Computed values

a-InGaZnO4 (cooling rate 3 K/ps), In atom (bonded to 6 O at 2.10 to 2.26 Å), quenched structure 7, no defects
functional: HSE06 on r²SCAN geometries
remark: such values missed their lab check, which had only other elements; a learned potential made the glass
¹¹⁵In quadrupolar coupling constant C_Q: 198 MHz